DFT results

| Formula | Symmetry | System | Method | Result |
|---|---|---|---|---|
| SrNiSi | P4/nmm | neutral Sr vacancy, 24-atom cell | rMS-RPBEl | density of states within about 0.4 eV of the Fermi level 0.699 states/eV per atom |
| strontium copper manganese selenide SrCuMnSe<sub>3</sub> | P2<sub>1</sub>/m | neutral Mn-on-Cu antisite defect (Mn<sub>Cu</sub>), simulation box of 24 atoms | r2SCAN | density of states within about 0.4 eV of the Fermi level 0.409 states/eV per atom; spin polarisation near the Fermi level 91.79 %; net spin moment of the cell 22 μB; largest spin moment on one atom 4.286 μB |
| Ta2PdS6 | C2/m | Se substituting for S (site 2 of 3), 1 in 18 | OFR2 | density of states within about 0.4 eV of the Fermi level 0.118 states/eV per atom |
| Co-Zn-Ga compound Co<sub>3</sub>ZnGa<sub>2</sub> | P4/mmm | - | SOGGA | density of states within about 0.4 eV of the Fermi level 0.617 states/eV per atom |
| TiNbNi2Si4 | P4mm | neutral Nb vacancy, 32-atom cell | TM | density of states within about 0.4 eV of the Fermi level 0.620 states/eV per atom |
| hexagonal NbB<sub>2</sub> | - | Ga atom occupying a Nb lattice site (Ga<sub>Nb</sub>), 12.5% Ga-doped | SG4 | density of states within about 0.4 eV of the Fermi level 0.365 states/eV per atom |
| Ba4Ca5 | I4/mmm | neutral Ca interstitial, 27-atom cell | r2SCAN+D4 | density of states within about 0.4 eV of the Fermi level 1.474 states/eV per atom |
| Sc-Pt compound ScPt<sub>7</sub> | Fm-3m | neutral Sc-on-Pt antisite defect (Sc<sub>Pt</sub>) (next to 12 Pt), simulation box of 32 atoms | HISS | density of states within about 0.4 eV of the Fermi level 0.663 states/eV per atom |
| Ag-Al compound AgAl<sub>5</sub> | P4/mmm | neutral Al vacancy defect (v<sub>Al</sub>) (site 3 of 3), simulation box of 24 atoms | PBEsol | density of states within about 0.4 eV of the Fermi level 0.393 states/eV per atom |
| In3AsS2 | Immm | neutral H interstitial, 30-atom cell | HISS | density of states within about 0.4 eV of the Fermi level 0.202 states/eV per atom |
| L10 AuCu | - | - | r2SCAN+SOC | density of states within about 0.4 eV of the Fermi level 0.288 states/eV per atom |
| Sr-Ca compound SrCa<sub>11</sub> | P4/mmm | Y atom occupying a Ca lattice site (Y<sub>Ca</sub>) (site 3 of 5), substituted fraction x = 1/22 | r2SCAN | density of states within about 0.4 eV of the Fermi level 1.123 states/eV per atom |